formula & symmetry & functional & G$_{Hill}$ [GPa] & Young's modulus (Voigt–Reuss–Hill average) [GPa] & Poisson's ratio (Voigt–Reuss–Hill average) & longitudinal wave speed c$_{L}$ in a polycrystal [km/s] & polycrystalline shear wave velocity [km/s] & Debye temperature (elastic) [K] \\
\hline
WGeSi & Fdd2 & MACE-MPA-0 (machine-learned potential) & 123.7 & 320.2 & 0.294 & 6.183 & 3.340 & 458.3 \\